Simulation summary

[PBEsol] (0 0 1)-oriented Ti5O2 surface (space group C2/c, #15), 13.4-Å-thick slab: density of states within about 0.2 eV of the Fermi level = 0.755 states/eV per atom
[r2SCAN] (1 1 0)-oriented B2 ThSe surface, 20.4-Å-thick slab: density of states within about 0.2 eV of the Fermi level = 0.796 states/eV per atom
[HSE06] Co2Pt2NiAl, (010) film, about 7 Å thick (on the ordered crystal's own axes), with Fe for the outermost Al: density of states within about 0.2 eV of the Fermi level = 0.263 states/eV per atom, spin polarisation near the Fermi level = -16.29 %, largest spin moment on one atom = 3.385 μB
[PBEsol] BaNiZnAs2 (space group I-4m2, #119): density of states within about 0.2 eV of the Fermi level = 0.584 states/eV per atom